First-principles data

1. antiperovskite Mg3NAs: DFT-PBEsol (remark: without LO-TO splitting) highest optical phonon frequency at Γ 553 cm^-1
2. InPO4 (Cmmm), +3.6% shear strain between [010] and [100]: DFT-r2SCAN (remark: without LO-TO splitting) highest optical phonon frequency at Γ 873 cm^-1
3. Zr2Ge (P4/nmm, no. 129): PET-MAD-S 1.6 (machine-learned potential) (remark: without LO-TO splitting) highest optical phonon frequency at Γ 257 cm^-1
4. PbAgSeI (R3m, no. 160): DFT-PBEsol (remark: without LO-TO splitting) highest optical phonon frequency at Γ 133 cm^-1
5. BiBr3 (C2/m, no. 12), biaxially strained by -0.5% in the (001) plane: r2SCAN+rVV10 (remark: without LO-TO splitting) highest optical phonon frequency at Γ 169 cm^-1
6. Rh2In2Sn (P-3m1): DFT-r2SCAN (remark: without LO-TO splitting) highest optical phonon frequency at Γ 195 cm^-1
7. BiGd2O2 (I4/mmm, no. 139), uniaxially strained by +1% along [001]: MACE-MPA-0 (machine-learned potential) (remark: without LO-TO splitting) highest optical phonon frequency at Γ 499 cm^-1
8. Ba3Au2Zn2As4 (P-3m1): DFT-r2SCAN (remark: without LO-TO splitting) highest optical phonon frequency at Γ 201 cm^-1
9. Al3CuNbTa (R3m, no. 160), uniaxially strained by +2% along [1-100]: DFT-r2SCAN (remark: without LO-TO splitting) highest optical phonon frequency at Γ 533 cm^-1
10. SrBi2Ga2O7 (R32): DFT-r2SCAN (remark: without LO-TO splitting) highest optical phonon frequency at Γ 832 cm^-1
11. Rh7Ti (Fm-3m, no. 225), biaxially strained by +3% in the (001) plane: PET-MAD-S 1.6 (machine-learned potential) (remark: without LO-TO splitting) highest optical phonon frequency at Γ 234 cm^-1
12. GaHg2AgTe4 (I-42m, no. 121), +2.4% (001) biaxial strain, out-of-plane dimension fixed: PET-OMAD-S+D3(BJ) (machine-learned potential) (remark: without LO-TO splitting) highest optical phonon frequency at Γ 190 cm^-1
13. AuGeAs2 (C2/m, no. 12), biaxially strained by +0.75% in the (010) plane: PET-OMat-S (machine-learned potential) (remark: without LO-TO splitting) highest optical phonon frequency at Γ 231 cm^-1
14. Al3PtY3Si2 (P-62m, no. 189): SG4 (remark: without LO-TO splitting) highest optical phonon frequency at Γ 346 cm^-1
15. ordered Sn0.25Ge0.75S (Pm, no. 6), biaxially strained by +1.2% in the (001) plane: r2SCAN+rVV10 (remark: without LO-TO splitting) highest optical phonon frequency at Γ 330 cm^-1
16. LuLaPS (R3m, no. 160): PET-OMAD-S (machine-learned potential) (remark: without LO-TO splitting) highest optical phonon frequency at Γ 277 cm^-1